Simulation summary

Crystal & Symmetry & System & Theory & Remark & Result \\
\hline
tetragonal Sc₆C₂Bi₃ & I4/mmm, No. 139 & (101) facet, 4.3 Å thick film & LDA & doubtful: it includes the strain energy of another functional's geometry & specific surface energy 1.12 J m⁻² \\
AuPd2InSn2 & P-3m1 & (10-10) surface, 7.9 Å film & HSE06 & - & theoretical E_gap 0.00 eV \\
monoclinic RuTlOCl₄ & C2/m, No. 12 & atomically thin sheet, 2L & HSE06 & - & theoretical E_gap 0.00 eV \\
orthorhombic AlNbO₄ & P2₁2₁2, No. 18 & (010) facet, 4.9 Å thick film & HSEsol & - & theoretical min. direct gap 4.162 eV \\
orthorhombic Hg₃Zn₃S₄Se₂ & Pmm2, No. 25 & As-for-S substitution (site 1 of 4), 1 of 8 replaced & r2SCAN+D3(BJ)-ATM & - & theoretical largest Eg near the Fermi energy 0.375 eV; theoretical energy gap between occupied and unoccupied states 0.000 eV \\
tetragonal YFe₄As₂ & P4₂/mnm, No. 136 & - & PBEsol+SOC & - & net magnetization 0.34 Bohr magnetons per atom \\
Pt3Cu4Al & R3m & (11-20) surface, 6.8 Å film & vdW-DF3-opt1 & doubtful: it includes the strain energy of another functional's geometry & specific surface energy 1.85 J m⁻² \\
orthorhombic Sr₂GeTe₄ & Ama2, No. 40 & P-for-Te substitution (site 3 of 3), 1 of 16 replaced & HSE06 & - & theoretical largest Eg near the Fermi energy 0.781 eV; theoretical energy gap between occupied and unoccupied states 0.000 eV \\